DFT results

At the ωB97M-V//ωB97X-D3(BJ) level, the gas-phase dissociation Si(vinyl)4⁺ (rearranged) → Si(vinyl)3⁺ + C2H3 (remark: not checked against measurements) shows a ΔE_diss(0 K) of 2.53 eV. At the ωB97M-V//ωB97X-D3(BJ) level, the gas-phase dissociation PhCF3⁺ → C7H4F3⁺ (SMILES FC(F)(F)c1[c]cccc1) + H (parent molecule: trifluoromethylbenzene) (remark: not checked against measurements) shows a ΔE_diss(0 K) of 4.01 eV. According to ωB97M-V//ωB97X-D3(BJ), the gas-phase dissociation BiF⁻ → Bi⁻ + F (remark: not checked against measurements) has a ΔE_diss(0 K) of 4.28 eV. At the ωB97M-V//ωB97X-D3(BJ) level, the gas-phase dissociation c-C4F7⁻ → c-C4F6 + F⁻ (parent molecule: heptafluorocyclobutyl radical) (remark: not checked against measurements) shows a ΔE_diss(0 K) of 2.06 eV. At the ωB97M-V//ωB97X-D3(BJ) level, removal of one neutral iodine atom from gaseous PH2I⁻ to leave PH2⁻ (remark: not checked against measurements) shows a ΔE_diss(0 K) of 2.05 eV. At the ωB97M-V//ωB97X-D3(BJ) level, the gas-phase dissociation InMe(iBu)⁺ → In(iBu) + CH3⁺ (remark: not checked against measurements) shows a ΔE_diss(0 K) of 5.37 eV. At the ωB97M-V//ωB97X-D3(BJ) level, the dissociation of gaseous CF3CH2I⁺ into CF3CHI and H⁺ (parent molecule: 1,1,1-trifluoro-2-iodoethane) (remark: not checked against measurements) shows a ΔE_diss(0 K) of 7.97 eV. At the ωB97M-V//ωB97X-D3(BJ) level, loss of C2H4⁺ from gaseous InBr3(C2H4)⁺ to leave neutral InBr3 (remark: not checked against measurements) shows a ΔE_diss(0 K) of 1.20 eV. According to ωB97M-V//ωB97X-D3(BJ), the gas-phase dissociation SbCl2(OMe)⁻ → SbCl(OMe)⁻ + Cl (remark: not checked against measurements) has a ΔE_diss(0 K) of 3.49 eV. At the ωB97M-V//ωB97X-D3(BJ) level, the gas-phase dissociation WMe5⁺ → WMe4⁺ + CH3 (remark: not checked against measurements) shows a ΔE_diss(0 K) of 1.71 eV. At the ωB97M-V//ωB97X-D3(BJ) level, the gas-phase dissociation SeH(OMe)⁺ → SeH⁺ + OCH3 (remark: not checked against measurements) shows a ΔE_diss(0 K) of 3.16 eV. At the ωB97M-V//ωB97X-D3(BJ) level, the dissociation of gaseous SnCl3I⁺ into SnCl2I and Cl⁺ (remark: not checked against measurements) shows a ΔE_diss(0 K) of 6.64 eV. According to ωB97M-V//ωB97X-D3(BJ), the gas-phase dissociation Ni(CO)3(OH2)⁺ → Ni(CO)3 + H2O⁺ (remark: not checked against measurements; the double hybrid and the other functionals disagree) has a ΔE_diss(0 K) of 5.88 eV. According to ωB97M-V//ωB97X-D3(BJ), the dissociation of gaseous OsCl4⁺ into OsCl3 and Cl⁺ (remark: not checked against measurements) has a ΔE_diss(0 K) of 6.54 eV. At the ωB97M-V//ωB97X-D3(BJ) level, the gas-phase dissociation RhCp(NMe3)⁻ → Rh(NMe3) + Cp⁻ (remark: not checked against measurements; a ground state's spin is unsure; the ion is at best metastable; a dipole-bound anion wouldn't show in this basis) shows a ΔE_diss(0 K) of 1.50 eV. According to ωB97M-V//ωB97X-D3(BJ), the gas-phase dissociation FeCp2⁻ → FeCp⁻ + Cp (remark: not checked against measurements; the ion is at best metastable) has a ΔE_diss(0 K) of 3.38 eV. At the ωB97M-V//ωB97X-D3(BJ) level, the gas-phase dissociation SiF(OMe)2⁻ → Si(OMe)2 + F⁻ (remark: not checked against measurements) shows a ΔE_diss(0 K) of 2.84 eV. According to ωB97M-V//ωB97X-D3(BJ), the gas-phase dissociation Nb(OH)2⁻ → Nb(OH) + OH⁻ (remark: not checked against measurements) has a ΔE_diss(0 K) of 4.32 eV. At the ωB97M-V//ωB97X-D3(BJ) level, the gas-phase dissociation Sn(allyl)Me3⁻ → Sn(allyl)Me2 + CH3⁻ (remark: not checked against measurements; the ion is at best metastable) shows a ΔE_diss(0 K) of 2.39 eV. According to ωB97M-V//ωB97X-D3(BJ), the gas-phase dissociation C2H5Cl⁺ → CH3CHCl + H⁺ (parent molecule: chloroethane) (remark: not checked against measurements) has a ΔE_diss(0 K) of 6.74 eV. According to ωB97M-V//ωB97X-D3(BJ), TeOCl⁻(g) → TeCl(g) + O⁻(g) (remark: not checked against measurements; a ground state's spin is unsure) has a ΔE_diss(0 K) of 4.22 eV. According to ωB97M-V//ωB97X-D3(BJ), the gas-phase dissociation Ru(allyl)I(CO)3⁺ → Ru(allyl)I(CO)2⁺ + CO (remark: not checked against measurements) has a ΔE_diss(0 K) of 1.26 eV. At the ωB97M-V//ωB97X-D3(BJ) level, the gas-phase dissociation Hdmpd⁺ → (CH3)2CCHCCH2⁺ + CH3 (parent molecule: 2,4-dimethyl-1,3-pentadiene) (remark: not checked against measurements) shows a ΔE_diss(0 K) of 2.35 eV. According to ωB97M-V//ωB97X-D3(BJ), SiCl2Br⁻(g) → SiCl2(g) + Br⁻(g) (remark: not checked against measurements) has a ΔE_diss(0 K) of 1.80 eV. According to ωB97M-V//ωB97X-D3(BJ), the gas-phase dissociation CBrI2⁻ → CBrI + I⁻ (remark: not checked against measurements) has a ΔE_diss(0 K) of 1.19 eV. According to ωB97M-V//ωB97X-D3(BJ), the gas-phase dissociation InMe2(OPh)⁺ → InMe2⁺ + OPh (remark: not checked against measurements) has a ΔE_diss(0 K) of 1.58 eV. At the ωB97M-V//ωB97X-D3(BJ) level, the dissociation of gaseous WOI2⁺ into WOI and I⁺ (remark: not checked against measurements; includes a large, rough spin-orbit shift) shows a ΔE_diss(0 K) of 5.20 eV. According to ωB97M-V//ωB97X-D3(BJ), the reaction FCN⁺(g) → CN⁺(g) + F(g) (parent molecule: cyanogen fluoride) (remark: not checked against measurements) has a ΔE_diss(0 K) of 6.29 eV. According to ωB97M-V//ωB97X-D3(BJ), the gas-phase reaction MoCl3(NH2)⁻ → MoCl3⁻ + NH2 (remark: not checked against measurements) has a ΔE_diss(0 K) of 3.00 eV. According to ωB97M-V//ωB97X-D3(BJ), the gas-phase dissociation EtSH⁻ (in loosely held pieces) → CH2SH⁻ + CH3 (parent molecule: ethanethiol) (remark: not checked against measurements; the ion is at best metastable) has a ΔE_diss(0 K) of 2.32 eV. At the ωB97M-V//ωB97X-D3(BJ) level, the gas-phase dissociation GeF4(NCMe)⁺ (in loosely held pieces) → GeF4⁺ + MeCN (NCMe: acetonitrile) (remark: not checked against measurements) shows a ΔE_diss(0 K) of 3.18 eV. At the ωB97M-V//ωB97X-D3(BJ) level, the gas-phase dissociation PH2(SMe)⁺ → PH2⁺ + SMe (remark: not checked against measurements) shows a ΔE_diss(0 K) of 3.83 eV.